Calculated properties

According to DFT (LDA), beta-TaNO [P21/c] (+1.6% biaxial strain in the (010) plane) has a longest N–neighbour distance in the first coordination sphere of 2.153 Å and a strain perpendicular to the (010) plane of -1.125 %. At the DFT (r2SCAN) level, wurtzite-derived ZnSiN2 (under uniaxial strain of +1% in the [100] direction) shows a longest N–neighbour distance in the first coordination sphere of 1.755 Å and an average strain perpendicular to the loading direction of -0.238 %. At the DFT-PBE level, Ti2N2O [Cmc21] (under uniaxial strain of -3% in the [001] direction) shows a longest N–neighbour distance in the first coordination sphere of 1.924 Å and an average strain perpendicular to the loading direction of 0.940 %. According to DFT-PBEsol, Ga2NP [Pm] ((100) biaxial strain, ε = +2%) has a longest N–neighbour distance in the first coordination sphere of 2.139 Å and a strain perpendicular to the (100) plane of -1.248 %.